Calculated properties

Compound  Symmetry  Functional  Shear modulus [GPa]  Young's modulus [GPa]  Poisson ratio  Density [g/cm³]  Hydrostatic bulk modulus [GPa]  Universal anisotropy index  expt.
Ge1 Hg2 O4  Fddd, orthorhombic  r2SCAN  21.3  57.9  0.36  8.60  42.7  5.4  -
Ag2 Ba1 Ge1 S2 Se2  C2, monoclinic  r2SCAN+rVV10  17.3  45.6  0.32  5.41  38.7  0.70  -
Mg1 Sr3 Zn1  Cmcm, orthorhombic  r2SCAN  12.4  30.6  0.23  3.12  19.0  0.15  -
SrV4O9  P4/n  r2SCAN+U  39.6  95.7  0.21  3.89  35.7  3.3  -
Mg3(BO3)(OH)3  P63/m  r2SCAN  66.2  166  0.26  2.74  113  0.39  -
Ge1 Pd2 Rh1  Fmmm, orthorhombic  r2SCAN  57.9  157  0.36  11.1  184  0.06  -
Bi1 Mg1 Pt5  P4/mmm, tetragonal  r2SCAN  62.1  166  0.34  16.3  170  0.36  -
As1 Ge1 Pd2  Pmc2_1, orthorhombic  r2SCAN  37.5  102  0.36  8.97  124  0.83  -
Ag2 Cu9 Y1  R-3m, rhombohedral  r2SCAN  46.2  124  0.34  8.70  127  0.08  -
Ca7 Sr5  Pmm2, orthorhombic  r2SCAN  6.8  17.6  0.30  2.05  14.6  3.4  -
Ir1 La8 Pt2 Rh1  P2/m, monoclinic  r2SCAN  9.7  25.8  0.34  7.49  13.6  10  -
Mg1 Pd4 Sc5  P4/mmm, tetragonal  r2SCAN  35.5  93.8  0.32  5.88  85.9  0.54  -
Hf1 Mg1 O6 V2  P1, triclinic  r2SCAN+U  87.9  229  0.30  6.18  190  0.07  -
Ag1 Fe4 Zr5  P4/mmm, tetragonal  r2SCAN  42.5  114  0.34  7.66  120  0.64  -
As1 Ge1 Pt1  P2_1/c, monoclinic  r2SCAN  81.4  204  0.25  10.4  136  0.69  -
ScSi  Cmcm  r2SCAN  74.2  180  0.21  3.35  104  0.26  ScSi (CrB type, Cmcm): density = 3.36 g/cm³